## FeNa2H4 (I4/mmm)
PBEsol+SOC results
remark: doubtful
total magnetic moment per atom: 0.15 μ_B/atom

## Zn4Au5Ge (P4/mmm)
mBEEF results
density of electronic states g(E) within roughly 0.2 eV on either side of the Fermi level: 0.221 states/eV per atom

## Zn3CdSe3Te (Imm2)
Stillinger-Weber (force field) results
B0: 66 GPa

## Ni4Pt3Co (Imm2)
EAM (force field) results
modulus of rigidity (Hill average): 57.96 GPa
Young's modulus (Voigt–Reuss–Hill average): 158.9 GPa
Poisson's ratio (Voigt–Reuss–Hill average): 0.371
longitudinal acoustic velocity (polycrystalline average): 4.325 km s⁻¹
polycrystalline transverse sound velocity: 1.960 km s⁻¹
Debye temperature from elastic constants: 286.6 K

## CoHfGe2 (P4/nmm)
PBEsol results
ΔEf: -0.57 eV/atom

## SnNiAuAg (P3m1), at 5 gigapascals
HSE06 results
theoretical band gap: 0.00 eV

## NiPtFe6 (P4/mmm), P4/mmm ordering, 67% unlike pairs
PET-OMat-S (machine-learned potential) results
remark: doubtful: the cells may differ in a second way, such as a distortion that only some of them made, so their differences needn't come from the stated change
energy difference ΔE with respect to the Fm-3m ordered configuration: -13.61 meV/atom

## Al2Pd5Y (I4/mmm)
LAK results
density of electronic states g(E) within roughly 0.2 eV on either side of the Fermi level: 0.264 states/eV per atom

## ScIrBa2O6 (Fm-3m)
PET-OMat-S (machine-learned potential) results
modulus of rigidity (Hill average): 84.84 GPa
Young's modulus (Voigt–Reuss–Hill average): 213.5 GPa
elastic modulus C11: 268.7 GPa
elastic modulus C12: 86.17 GPa
elastic modulus C44: 80.81 GPa
Poisson's ratio (Voigt–Reuss–Hill average): 0.258

## Hg3Sn3Se5Te (P3m1)
HSE06 results
theoretical band gap: 0.00 eV

## SrTeO3 (strontium tellurite) (P21/c)
r2SCAN results
remark: doubtful
reciprocal of the direction-averaged inverse hole effective mass: 4.414 m₀

## GaFeInF6 (C2), parallel spins
PBEsol results
largest local spin magnetic moment μ_spin: 3.385 Bohr magnetons

## AlCr (Fd-3m)
PBEsol results
B0: 142 GPa

## SnVS3Se (Ima2)
PBEsol results
total magnetic moment per atom: 0.15 μ_B/atom

## N (C2/c)
BEEF-vdW results
remark: doubtful
reciprocal of the direction-averaged inverse hole effective mass: 5.201 m₀

## MgRuIrSn (F-43m)
MACE-MPA-0 (machine-learned potential) results
remark: without LO-TO splitting
ω_max(Γ): 270 cm⁻¹

## NbTi2SiC4 (P3m1)
N12 results
ΔEf: 0.03 eV/atom

## Ni2IrPtCu2Al2 (P-4m2)
SG4 results
average volume per atom: 12.5 Å3/atom

## Nb2ZrSi2C5 (P3m1), P3m1 ordering, 20% unlike pairs
PBEsol results
density of electronic states g(E) within roughly 0.4 eV on either side of the Fermi level: 0.298 states/eV per atom

## TiP-type HfAs (P63/mmc)
OFR2 results
average volume per atom: 19.4 Å3/atom

## W3ReMn8 (P3m1)
PBEsol results
density of electronic states g(E) within roughly 0.4 eV on either side of the Fermi level: 1.147 states/eV per atom

## Au4NbMg3 (P4/mmm)
MS-PBEl results
density of electronic states g(E) within roughly 0.2 eV on either side of the Fermi level: 0.396 states/eV per atom

## C2H4N4 (P21/c), at 1.5 gigapascals
LDA results
remark: doubtful
reciprocal of the direction-averaged inverse hole effective mass: 8.747 m₀

## CuFe2Sr3O8 (Pmmm)
CHGNet 0.3.0 (machine-learned potential) results
average volume per atom: 12.7 Å3/atom